| compound | space group | system | theory | atomic volume [Å3/atom] |
|---|---|---|---|---|
| monoclinic GePdPtSi | P2_1/m | -1% (100) biaxial strain | r2SCAN | 15.5 |
| NaCoMn2O6 | C2/m | - | PBE+U | 12.3 |